With PBEsol+DMFT, we obtain for cubic Ir5NiSe8 in F-43m, No. 216 a largest long-lived d-shell local moment in the paramagnetic state of 0.140 μ_B, a maximum instantaneous local moment of a d shell of 1.025 μ_B and a quasiparticle mass renormalization of 1.102.

With PBEsol+DMFT, we obtain for tetragonal MnFe2PdCo2 in P4mm, No. 99 a largest long-lived d-shell local moment in the paramagnetic state of 3.754 μ_B and a maximum instantaneous local moment of a d shell of 3.873 μ_B.

With PBEsol+DMFT, we obtain for hexagonal Hf3Ti3CoSeS in P-6, No. 174 ((0001) in-plane biaxial strain of -1.6%) a largest long-lived d-shell local moment in the paramagnetic state of 0.148 μ_B, a maximum instantaneous local moment of a d shell of 1.614 μ_B and a quasiparticle mass renormalization of 1.136.

With PBEsol+DMFT, we obtain for Fe7Co2 in P-3m1 (+1.5% biaxial strain in the (0001) plane) a largest long-lived d-shell local moment in the paramagnetic state of 2.086 μ_B and a maximum instantaneous local moment of a d shell of 2.496 μ_B.